formula & symmetry & case & functional & remark & WF [eV] \\
\hline
Sr4Pt2Au & R-3m & (10-11) surface, 8.8 Å film & SCAN+rVV10 & - & 2.71 \\
Y3Pt2Ni & P2_1/m & (010) face, 8.7 Å film & HSE06 & - & 3.48 \\
ZrV2SnSe8 & C2 & atomically thin sheet, 2 layers & vdW-DF-cx & - & 5.55 \\
ZrTaC & C2/m & (110) face, 6.1 Å film & r2SCAN & - & 2.92 \\
LaGa4Al & Cmcm & (110) surface, 8.6 Å film & r2SCAN+SOC & - & 3.32 \\
MgTi4O8 & F-43m & (001) face, 12.6 Å film & HSE06 & - & 3.07 \\
Hf5MoFe4 & P4/mmm & (110) surface, 8.8 Å film & PBEsol & - & 4.34 \\
LaRhNiSnAs & P4/nmm & (101) face, 11.9 Å film & optPBE-vdW & - & 3.42 \\
Mg4IrCu2 & R-3m & (0001) face, 14.1 Å film & TASK & - & 2.93 \\
AuAsTe & P-1 & (100) face, 11.8 Å film & rev-vdW-DF2 & - & 4.91 \\
Mg2AuAg & Fm-3m & (110) face, 13.9 Å film & LDA & - & 4.34 \\
Sc5Sb4Se & Immm & (100) face, 8.1 Å film & HSE06 & - & 3.79 \\
InSbSSe2 & P3m1 & atomically thin sheet, 3 layers & revTPSS & doubtful & 4.40 \\
Zr3PdAu2Zn3 & P-62m & (10-10) surface, 12.9 Å film & PBEsol & - & 4.17 \\
Pd5Sn & C2/m & (110) surface, 10.8 Å film & MS1 & - & 4.67 \\
NbV4W5 & P4/mmm & (110) face, 8.7 Å film & LDA & - & 4.58 \\